Task: estimate the DD-PBE0 on HSE06 geometries result for a P substitutional on Si next to a N substitutional on O in quartz (silicon(IV) oxide) (space group P3221) (charge -1, spin 1/2, about C1 symmetry, nucleus: Si with 4 O at 1.60 to 1.63 Å, 2.98 Å from the atom with the most spin) (remark: this charge is never the stable one).
Answer: net unpaired spin inside the atomic Voronoi polyhedron 0.001 electrons

Task: estimate the r²SCAN ΔSCF on r²SCAN+rVV10 geometries result for a C atom (in C2H5; bonded to 2 H and C, and to In of the surface) of reacted InEt3 (split into C4H10In (on O) and C2H5 (on In)) on bare a-InGaZnO4 (coverage 0.86 per nm²) (remark: its lab check passed, but had no case like this; one small patch, and a learned potential made the glass; other products may be lower).
Answer: C 1s core-electron binding energy (CEBE) from the adsorbate-free substrate's vacuum level on a scale anchored to one measured line 289.87 eV